First-principles data

According to r²SCAN, Sc2MgHf in P-6m2, #187 (remark: the magnetic order is undecided) has a max. atomic moment of 0.29 μ_B, a μ0M of 0.00 T, a spin polarization ratio at the Fermi energy (absolute value) of 0.00 % and an energy of the lowest non-ferromagnetic order relative to the ferromagnetic state of -1 meV per magnetic atom. According to r²SCAN, Nb2Pd3Se8 in Pbam has a total magnetic moment per atom of 0.0 μB per atom. At the PBE0 level, SrCaU2O8 in R-3m shows a total magnetic moment per atom of 0.0 μB per atom. At the RPBE level, the (123) surface of Sr3Mg2In9 in Immm (remark: relaxed again to a volume 8% larger than its try's) shows a DFT-RPBE adsorption energy E_ads of H of 0.01 eV. According to r²SCAN, thorium in Fm-3m, #225 (remark: metallic, and in good metals electrons carry most of the heat) has a κel at 300 K from the Wiedemann–Franz relation of 58.00 W/(m·K), a Debye sound velocity of 2.01 km/s, a fastest elastic wave speed in any crystal direction of 3.36 km/s, a minimum sound velocity over all directions of 1.41 km/s, an acoustic impedance Z (polycrystal) of 36.5 MRayl and a minimum lattice thermal conductivity at 300 K (Cahill model) of 0.36 W/(m·K). At the r²SCAN level, Y7MoNi8Bi8 in F-43m, #216 shows a calculated density of 9.00 g/cc, an energy above the convex hull of competing phases of 109 meV per atom and a cohesive energy per atom of 4.31 eV/atom. At the r2SCAN+rVV10 level, the (211) surface of Pd4Se in P-421c shows a surface energy γ of 1.5 J m⁻². According to r²SCAN, LiNd2Si2 in P4/mbm, #127 has a mean energy for a set of vacant lattice sites of 1.94 eV.